DFT results

When the reaction Zn-O + H2 → Zn-H + H-O of one molecule with one Zn-O bond in InGaZnO4 (amorphous) (attack on Zn with 4 O ligands, at one bond of length 1.97 Å selected for a low TS, leaving O attached to 2 Zn and 2 In at 84°, 113° and 166° relative to the bond) is calculated with r2SCAN+rVV10 (remark: a learned potential made the glass), the zero-point correction to the energy of the molecule beside the bond before it reacts (relative to the free gas and the empty glass) is 0.12 eV.
We ran r2SCAN+rVV10 on the reaction Si-N + HBr → Si-Br + H-N of one molecule with one Si-N bond in amorphous SiOCN with 11% H (modelled as Si40O40N18C10H14) (at one 1.78 Å bond picked as typical, with the attacked Si bonded to 1 O, 2 N and 1 C, and the leaving N to 3 Si at angles of 109° and 126° to the bond) (remark: the glass is a bond-switching model) and found that its zero-point correction to the energy of the molecule beside the bond before it reacts (relative to the free gas and the empty glass) is 0.03 eV.
We ran r2SCAN+rVV10 on the reaction Si-O + H2O → Si-OH + H-O of one molecule with one Si-O bond in TiSi2O6 (amorphous) (one typical site, d(Si–O) = 1.61 Å, ∠Si–O–Ti = 139°, attacked Si coordination 4 O, leaving O coordination 1 Si + 1 Ti) (remark: a learned potential made the glass; other bonds change too; counted from a lower form of the glass) and found that its zero-point correction to the energy of the molecule beside the bond before it reacts (relative to the free gas and the empty glass) is 0.06 eV.
We ran r2SCAN+rVV10 on the reaction Si-H + NH3 → Si-NH2 + H2 of one molecule with one Si-H bond in silicon (amorphous, hydrogenated, 10 at.% H, cell formula H12Si108) (one typical site, bond length 1.5 Å, first shell of attacked Si: H 1.50 Å, Si 2.33 Å, Si 2.35 Å, Si 2.48 Å, first shell of leaving H: 1 Si) (remark: a learned potential made the glass; other bonds change too; some cells of the glass have a lower form; the molecule is no longer intact at the start) and found that its zero-point correction to the energy of the molecule beside the bond before it reacts (relative to the free gas and the empty glass) is 0.13 eV.
We ran r2SCAN+rVV10 on the reaction W-O + H2S → W-SH + H-O of one molecule with one W-O bond in WO3 (amorphous) (one typical bond, r = 2.02 Å, θ(W–O–W) = 170°, nearest neighbors of attacked W: 5 O, of leaving O: 2 W) (remark: a learned potential made the glass; other bonds change too; its cells are open ones, with large voids) and found that its zero-point correction to the energy of the molecule beside the bond before it reacts (relative to the free gas and the empty glass) is 0.08 eV.
When the reaction Al-O + HCl → Al-Cl + H-O of one molecule with one Al-O bond in Al3O3N (amorphous) (one typical 1.76 Å Al–O bond, bonded neighbours: 2 O and 2 N for the target Al, 3 Al for the outgoing O, whose back-bonds lie at 93° and 137° to the bond) is calculated with r2SCAN+rVV10 (remark: a learned potential made the glass), the zero-point correction to the energy of the molecule beside the bond before it reacts (relative to the free gas and the empty glass) is 0.11 eV.
We ran r2SCAN+rVV10 on the reaction Si-O + HBr → Si-Br + H-O of one molecule with one Si-O bond in MgSiO3 (amorphous) (one reaction site chosen for a low transition state: 1.64 Å bond, attacked Si 4-fold coordinated by O, leaving O linked to 2 Si and 1 Mg, making angles of 124° and 130° with the bond) (remark: a learned potential made the glass; other bonds change too) and found that its zero-point correction to the energy of the molecule beside the bond before it reacts (relative to the free gas and the empty glass) is 0.08 eV and its zero-point correction to the reaction energy (from the free gas and the empty glass) is 0.15 eV.
We ran r2SCAN+rVV10 on the reaction Si-H + HCl → Si-Cl + H2 of one molecule with one Si-H bond in Si-rich a-SiN:H with 13 at.% H (Si52N56H16 model) (attacked site SiH_1N_1Si_2, representative 1.49 Å bond, leaving H bound to 1 Si) (remark: the glass is a bond-switching model) and found that its zero-point correction to the energy of the molecule beside the bond before it reacts (relative to the free gas and the empty glass) is 0.06 eV, its zero-point correction to the transition-state energy (relative to the free gas and the empty glass) is 0.02 eV and its zero-point correction to the reaction energy (from the free gas and the empty glass, with the by-product removed to the gas) is -0.09 eV.